Simulation summary

tetragonal rutile SnO<sub>2</sub>, Pd dopant on a Sn site, charge +1, spin 1/2, about C2v symmetry, nucleus: Sn with 6 O at 2.05 to 2.10 Å, 5.49 Å from the atom with the most spin, mean of 2 alike; PBEsol on HSE06 geometries (remark: the isotropic part lacks core polarization); a<sub>iso</sub>(¹¹⁹Sn) 40.4 MHz; axial component b of the tin-119 hyperfine tensor (A∥ = A<sub>iso</sub> + 2b) 0.89 MHz